According to PBEsol, Ba$_{2}$DyBiO$_{6}$ [#225] (at 8 gigapascals) has a degree of spin polarisation around E$_{F}$ of -98.16 % and a highest spin moment of any atom of 4.893 Bohr magnetons. According to vdW-DF3-opt1, ordered In$_{0.75}$Ga$_{0.25}$As [#38] has a cell volume per atom of 28.6 Å^3/atom. At the rev-vdW-DF2 level, elemental nitrogen [#167] (at 0.5 gigapascals) (remark: doubtful: the pseudopotential, basis or grid may have caused an error) shows a cell volume per atom of 18.5 Å^3/atom. At the LDA level, WCo$_{4}$Pt [#216] shows a magnetic moment of 0.37 μB per atom. According to PBEsol, InAsS$_{4}$ [#82] has a cell length a of 5.706 Å, a c lattice constant of 9.259 Å, a volumetric mass density of 3.503 g cm⁻³ and a mean nearest-neighbor separation of 2.236 Å. According to mBEEF, RaMoF$_{6}$ [#166] has a magnetic moment of 0.25 μB per atom. According to PBEsol, LiTiHf$_{2}$O$_{6}$ [#87] has a ΔE$_{f}$ of -2.72 eV per atom. According to PET-OMat-S (machine-learned potential), FeIr$_{2}$Ga$_{3}$ [#123] (in the FeCo$_{2}$Ga$_{3}$ lattice) has an elastic constant C$_{44}$ of 149.2 GPa, a ν$_{H}$ of 0.322, a polycrystalline longitudinal sound velocity of 6.069 km s⁻¹, a speed of sound (shear waves, polycrystal) of 3.109 km s⁻¹ and a θ$_{D}$ from elastic constants of 452.9 K. At the PET-OMat-S (machine-learned potential) level, Ni$_{3}$Pd$_{2}$Al [#12] shows a wavenumber of the lowest-lying optical phonon at the Brillouin zone centre (negative if imaginary) of 103.2 cm-1. According to rev-vdW-DF2, ZnBi$_{2}$Te [#160] (in the ZnSb$_{2}$Te lattice) has a bulk elastic modulus of 47 GPa. According to SevenNet-l3i5 (machine-learned potential), ordered Mg$_{0.5}$Cd$_{0.5}$O [#129] has a cell volume per atom of 11.9 Å^3/atom. According to r2SCAN, Cd5S4Se [R3m] (+1% biaxial strain in the (0001) plane) has a cell length a of 4.236 Å, a c lattice constant of 50.96 Å, a volumetric mass density of 4.839 g cm⁻³, a mean nearest-neighbor separation of 2.562 Å, a shortest bond length from S to its first coordination sphere of 2.548 Å and a first-shell S bond distance (max.) of 2.570 Å. According to PBEsol, Cs$_{2}$HgPo$_{2}$ [#12] has a harmonic average of the effective mass of holes over crystal directions of 0.505 m_e. At the rev-vdW-DF2 level, elemental sulfur [#63] (at 1.5 gigapascals) shows a harmonic average of the effective mass of holes over crystal directions of 0.456 m_e. According to r2SCAN, Pb$_{2}$Cd$_{2}$SnS$_{5}$ [#107] (ε$_{biax}$ = +0.5% in the (110) plane) has a calculated lowest direct bandgap of 0.857 eV. According to r2SCAN, Ti$_{4}$Si$_{2}$SnPb [#10] has a density of states within about 0.2 eV of the Fermi energy of 0.630 states/eV per atom. According to SevenNet-l3i5 (machine-learned potential), MgCd$_{2}$Sn$_{2}$Se$_{5}$ [#166] has a ΔE$_{f}$ of -0.59 eV per atom. According to HSE06, MgPb$_{4}$SSe$_{4}$ [#87] (ε$_{biax}$ = -1% in the (001) plane) has a strain component in the direction normal to (001) of 0.239 %. At the r2SCAN level, keatite (silicon(IV) oxide) [#96] (-3% uniaxial deformation along [110]) (remark: doubtful) shows a harmonic average of the effective mass of holes over crystal directions of 2.794 m_e. According to PET-OMAD-S (machine-learned potential), Ir2HgGa [Fm-3m] has a cell volume per atom of 15.3 Å^3/atom. At the optPBE-vdW level, Na2OsCl6 [R-3] (remark: doubtful) shows a calculated energy band gap of 0.00 eV. According to PET-MAD-S 1.6 (machine-learned potential), TiNbSn2As2 [P4mm] (+4.5% biaxial strain in the (001) plane) has a cell volume per atom of 21.2 Å^3/atom. According to PBEsol, CaIn$_{2}$GeO$_{6}$ [#148] (R$\bar{3}$ chemical order, 20% hetero-pairs) has a ΔE$_{f}$ of -1.96 eV per atom. At the G0W0+BSE level, Cs$_{3}$H$_{2}$F [#63] shows an optical transition energy (median) of 8.372 eV. At the HSE06 level, LaFe12 [I4/mmm] (remark: doubtful: it includes the strain energy of another functional's geometry) shows a ΔE$_{f}$ of 0.09 eV per atom. At the B3LYP level, Ba2Sc2S5 [Ima2] shows a calculated lowest direct bandgap of 2.914 eV. At the PBEsol level, GdAu$_{2}$Pb [#225] shows a volumetric mass density of 14.27 g cm⁻³, a mean nearest-neighbor separation of 3.060 Å, a cell length a of 7.067 Å and an average distance from the Pb site to its 8 nearest neighbors of 3.060 Å. At the HSE06 level, ordered Cd$_{0.5}$Mg$_{0.5}$Se$_{0.5}$Te$_{0.5}$ [#31] shows a calculated lowest direct bandgap of 1.957 eV and a harmonic average of the effective mass of holes over crystal directions of 0.493 m_e. According to MS-B86bl, Cr$_{3}$Fe$_{3}$Ge$_{2}$ [#155] has a calculated energy band gap of 0.00 eV. At the r2SCAN level, LiRuS$_{3}$ [#148] shows a ΔE$_{f}$ of -0.55 eV per atom. At the HSE06 level, Cs2NaIrCl6 [Fm-3m] shows a ΔE$_{f}$ of -1.53 eV per atom. According to HSE06, Ni$_{5}$CuSb$_{2}$ [#160] (R3m chemical order, 75% hetero-pairs) (remark: doubtful: it includes the strain energy of another functional's geometry) has a ΔE$_{f}$ of -0.09 eV per atom.